Computed values

When the gas-phase dissociation WCp(NO)⁻ → WCp⁻ + NO is calculated with ωB97M-V//ωB97X-D3(BJ) (remark: not checked against measurements; a ground state's spin is unsure), the dissociation energy at 0 K is 4.23 eV.
We ran ωB97M-V//ωB97X-D3(BJ) on the gas-phase dissociation Fe(chd)(CO)2⁻ → Fe(chd)(CO)⁻ + CO (chd: 1,3-cyclohexadiene) (remark: not checked against measurements; the double hybrid and the other functionals disagree) and found that its dissociation energy at 0 K is 1.83 eV.